Calculated properties

Ge2SnTe4 (space group C2/m)
functional: r2SCAN
cell volume per atom: 30.4 Å³ per atom

Hf2ZrS4Te2 (space group P3m1)
functional: HSE06+D3(BJ)
calculated energy band gap: 0.00 eV

Ga4Mn2Sc (space group I4/mmm)
functional: rev-vdW-DF2
total magnetic moment per atom: 0.57 μB per atom

InCd2NaSe4 (space group I-42m), on the lattice of AgCd2InSe4
functional: HSE06
calculated energy band gap: 2.06 eV